Calculated properties

formula	system	theory	remark	result
amorphous SiO2 with a surface OH density of 4.1 nm⁻²	band of the symmetric Si-O stretch of OH bonded to Si (mixed with the Si-O stretch of OH bonded to Si; bend of OH bonded to Si; one mode per cell) at the reacting site before the step O-H* + SiMe3Cl → O-SiMe3* + HCl, computational cell 1.5 nm² in area	PBEsol	one small patch, and a learned potential made the glass	⟨d⟩ of the stretching bonds 1.620 Å
amorphous InGaZnO4 with a surface OH density of 6.9 nm⁻²	band of the O-H stretch of hydrogen-bonded OH bonded to Ga and In (one mode per cell) at the reacting site before the step O-SiH3* + H2O → O-SiH2(OH)* + H2 (earlier: SiH3(NiPr2) binds at O-H and loses NiPr2 as HNiPr2), computational cell 1.2 nm² in area	r²SCAN+rVV10	one small patch, and a learned potential made the glass	⟨d⟩ of the stretching bonds 0.983 Å; bond-parallel Cartesian force constant k_∥ between the two bonded atoms 40.2 eV/Å²; length of the H···O hydrogen bond 1.82 Å